Calculated properties

YPb [Cmcm] was studied in DFT (PBEsol), where its min. optical phonon freq. at Γ (imag. as negative) equals 43.42 cm^-1.

Within MACE-MPA-0 (machine-learned potential), Cd2Zn2S3Te [R3m] (-1% biaxial strain parallel to (0001)) is found to have a strain energy per atom of 1.243 meV/atom and a mean biaxial stress (tension positive) of -0.797 GPa.

Within DFT (PBEsol), CuTlGeS4 [I-4] is found to have a mh* (harmonic average over directions) of 0.279 m₀, a GH of 18.87 GPa, a modulus of elasticity (Hill average) of 48.45 GPa, a C11 of 53.61 GPa and a C12 of 23.78 GPa.

Within DFT (PBEsol), HfSiCSn [P3m1] (remark: without LO-TO splitting) is found to have a highest Γ-point phonon frequency of 857 cm^-1.

AuSnSb2 [Cmmm] was studied in rev-vdW-DF2, where its min. optical phonon freq. at Γ (imag. as negative) equals 15.08 cm^-1.

Within r2SCAN meta-GGA, ZrV2 [I4/mmm] is found to have a resistivity–mean free path product in the basal plane of 7.542 10⁻¹⁶ Ω m² and a c-axis resistivity scaling figure of merit (ρ0λ) of 13.20 10⁻¹⁶ Ω m².

Within HSE06 hybrid DFT, LaZn4In [Cmmm] (at the lattice parameters of LaCu4In) is found to have an electronic density of states near the Fermi level (within about 0.2 eV) of 0.216 states/eV per atom.

Within BEEF-vdW, BaMgCu2P2 [P-3m1] (+1% biaxial strain parallel to (11-20)) is found to have an atomic volume of 19.5 Å³ per atom.

Within LDA (VWN), Fe2Al3 [P-3m1] (on the lattice of Fe2Ga3) is found to have a magnetization M of 0.66 μB/atom.

Within r2SCAN+SOC, CuAgGeSeTe2 [P21] (remark: doubtful: the gap is so narrow that the bands may be crossed or inverted) is found to have a calculated VBM–CBM gap of 0.11 eV.

Within DFT-LDA, PTeS2 [P1] is found to have a mh* (harmonic average over directions) of 1.017 m₀.

ordered Mg0.5Zn0.5O [R3m] (external pressure of 4 GPa) was studied in DFT (PBEsol) (remark: doubtful: two programs disagree under PBEsol), where its birefringence Δn (ne − no) equals -0.042.

SrAu2GaSn [I-4m2] was studied in DFT (PBEsol), where its bulk modulus B0 equals 73 GPa.

Within optB88-vdW, Hf2TiTe6 [P-3m1] (+1% biaxial strain parallel to (0001)) is found to have an electronic density of states near the Fermi level (within about 0.2 eV) of 0.388 states/eV per atom.

TiSn [P63/mmc] (at the lattice parameters of TiGe) was studied in MS2, where its electronic density of states near the Fermi level (within about 0.2 eV) equals 0.539 states/eV per atom and its Fermi-surface average of vF equals 3.428 10⁵ m/s.

Ta2V2CN3 [Pmm2] was studied in AM05 (remark: doubtful: the average over energy may be far from the value at the Fermi level itself, and can even change the other way), where its electronic density of states near the Fermi level (within about 0.2 eV) equals 0.452 states/eV per atom.